First-principles data

diamond cubic silicon (Fd-3m, cubic), complex of Ga on a lattice site and Pt on a lattice site, charge 0, spin 1/2, about Cs symmetry, nucleus: Si with 3 Si at 2.34 to 2.36 Å and 1 Ga at 2.39 Å, 4.01 Å from the atom with the most spin by PBEsol on HSE06 geometries => integrated spin magnetization in the atom's Voronoi volume 0.040 electrons
sphalerite (zinc sulfide), interstitial Pd atom by DD-RSH-CAM (remark: a lower state may be missing; this method missed its lab check on levels) => no-phonon line energy for electron trapping by the defect in charge state +1 2.59 eV, relaxation energy for electron capture in charge state +1 0.86 eV, emission maximum assuming radiative electron capture by a center of charge +1 1.73 eV, emission FWHM at 300 K for electron capture in charge state +1 0.51 eV
boron arsenide (BAs) (F-43m, cubic), C_As substitutional defect at a 90° Shockley partial with As core, Burgers vector 1/6⟨112⟩, line along ⟨110⟩, glide plane (111), core structure: glide set, with the double-period reconstruction, one defect per 13.5 Å of line by DFT-r2SCAN (remark: this method missed its lab check in Si; the clean dislocation would itself be charged; includes the potential of a charged line, which depends on the cell) => dislocation binding energy of the defect with charge -1, positive if attractive 1.25 eV
α-cristobalite SiO2(101) with 2.4 OSiMe3 and 2.4 OH per nm², one impact of a neutral 25 eV Ar atom, incident along the normal, on a line that passes 1.79 Å from H 0.4 Å above the top and 1.19 Å from H 0.1 Å below the top, slab at 0 K, depths below the host's highest atom, negative above it by r2SCAN molecular dynamics (remark: the total energy wasn't well conserved; one trajectory, not a mean) => kinetic energy of the target slab 368.7 fs into the simulation 6.45 eV, kinetic energy of the target slab 409.2 fs into the simulation 5.02 eV
intermediate in the gas-phase formation of Al(C2H5)3 and Zn(C2H5)F from Al(C2H5)2F and Zn(C2H5)2 via ligand exchange, singlet spin state, has both the bonds the reaction breaks and those it forms, lies off the path by r2SCAN-D4//ωB97X-D3(BJ) (remark: not checked against measurements) => relative enthalpy at 298 K (vs. separated reactants) -72.2 kJ mol⁻¹
free-standing Hf0.5Zr0.5O2 slab (parent phase: tetragonal P42/nmc, orientation: (100), cation layers: 8), Miller indices referred to a 3.6 × 3.6 × 5.2 Å cell, alternating Hf and Zr planes, 3 HF adsorbed per 37 Å² cell on each surface by r2SCAN+rVV10 (remark: not checked against measurements; it may have no barrier to the lower form; sensitive to the arrangement of H; only metastable) => mean bond length of OH with 3 nearest-neighbour cations at the face of higher vacuum energy 2.29 Å, average Bader charge of OH bonded to 3 cations on the surface with the higher vacuum level -0.68 e, average bond distance d_avg on the higher-vacuum-level face for H2O coordinated by 1 cation 2.31 Å, mean net charge per H2O from Bader analysis (bound to 1 cation, higher-vacuum-level face) 0.05 e
monoclinic HfO2 (P21/c), Rh on Hf's site, charge +1, spin 1, about C1 symmetry, nucleus: O with 1 Rh at 1.84 Å and 2 Hf at 2.31 to 2.33 Å, 1.84 Å from the atom with the most spin by PBEsol on HSE06 geometries => ¹⁷O A_iso -7.50 MHz, anisotropic ¹⁷O hyperfine coupling constant b (A∥ = a + 2b) -16.0 MHz, integrated spin magnetization in the atom's Voronoi volume 0.413 electrons
TaP (I41md), free-standing 1.14 nm thick (001) film, 8 atomic layers, unlike faces with the top one Ta-terminated, with 9 O atoms/nm² adsorbed in an ordered layer on the top face, 300 K, current along the less conductive in-plane <100> axis by RPBE on rescaled r2SCAN geometries (remark: not checked against measurements; for the clean film: functionals differ widely on its moments) => ballistic conductance relative to the clean film along the same crystal direction 0.611
clean (110) surface of tantalum, surface Ta atom (bonded to H and 10 Ta, and to C and Al of the adsorbate; level with the adsorbate-free surface's top heavy atom) beside reacted AlMe2(OiPr) (split into C5H12AlO (on Ta) and H (on Ta)), adsorbed at a surface density of 0.81 × 10¹⁴ per cm² by r2SCAN on r2SCAN+rVV10 geometries (remark: other products may be lower) => Bader charge on Ta in the ground state 0.32 e, atoms-in-molecules (AIM) charge on Ta with the core vacancy present and its charge counted -0.53 e
gas-phase dissociation 4-MeOC6H4NH2 → C6H6NO (SMILES Nc1ccc([O])cc1) + CH3, parent molecule: 4-methoxyaniline by CCSD(T)//ωB97X-D3(BJ) (remark: not checked against measurements) => bond dissociation energy at 0 K 2.45 eV
InGaZnO4 (amorphous, low density, 5.53 g/cm³), O atom (neighbours Zn at 1.89 Å (which has 4 O), In at 2.06 Å (6 O), In at 2.11 Å (6 O)), defect-free quenched configuration #8, spectral broadening 1 eV, measured ZnO peak used as the energy calibration standard by LAK with a full core hole on r2SCAN geometries (remark: not checked against measurements; a learned potential made the glass) => cross section at the 1st of 2 maxima in the O K-edge NEXAFS spectrum 1.06 Mb, O K-edge XAS intensity at the top of peak 2 of 2 (as a cross section) 0.78 Mb
a-InGaZnO (In:Ga:Zn = 1:3:6), O atom (bonded to 1 Ga and 3 Zn; 2.96 Å from the defect) at interstitial H (charge -1; as H on metal; nearest metals Zn at 1.7 Å, Zn at 1.7 Å, Zn at 3.1 Å, Zn at 3.1 Å and Zn at 3.3 Å) by HSE06 on r2SCAN geometries (remark: such values missed their lab check; a learned potential made the glass; usually not the lowest form at this charge; the sign means little, as η is near 1) => C_Q(¹⁷O) -2.21 MHz
amorphous Si:H at 10 at.% H concentration (cell composition H12Si108), reaction Si-Si + HCl → Si-Cl + H-Si of one molecule with one Si-Si bond, at one 2.33 Å bond picked for a low transition state, with the attacked Si bonded to 4 Si, and the leaving Si to 4 Si at angles of 89°, 111° and 134° to the bond, at the transition state by r2SCAN+rVV10 (remark: a learned potential made the glass; other bonds change too) => imag. freq. (rest of host fixed) 367 cm^-1, distance between the attacked and leaving Si atoms 2.53 Å, Si–Cl distance (attacked atom to the molecule's Cl) 2.99 Å, separation between the incoming molecule's Cl and the transferred H 1.94 Å, r(leaving Si···transferred H) 1.73 Å
[Zr(C5H7O2)2(OH)2] in aqueous solution, octahedral, singlet, ligand bound by 4 carbonyl O; ligand, in any protonation state: acetylacetonate by B3LYP-D4/C-PCM with 12 explicit outer waters => mean Zr–O=C bond length 2.169 Å, mean Zr–OH bond distance 2.001 Å, number of H-bonds donated by the solute to the outer waters 2, total number of HBs accepted from the outer solvating waters 6
hydrogen-covered InN(000-1), reaction SiH2(g) + H* → SiH3* (insertion in a surface bond) at a surface N atom, H on 3 of every 4 surface atoms, 1.30 nm² slab cell by RPBE//r2SCAN+rVV10 (remark: not checked against measurements; a structure isn't fully relaxed) => adsorption energy of the reactant before it reacts (negative values mean binding) -3.07 eV, energy of the product relative to the separated reactants -2.52 eV
β-gallium oxide, complex of Si at the Ga position and Zn at the Ga position, charge +1, at a 4-fold site of Ga, C1 symmetry, local vibrational mode: the 3rd highest of 4, mainly a stretch of O-Si by HSE06 at r2SCAN's lattice (remark: its lab check passed, but had no case like this) => harm. freq. 873 cm^-1